Within r²SCAN, ScCo6Ge6 (No. 191) is found to have a magnetic moment per atom of 0.00 μB/atom.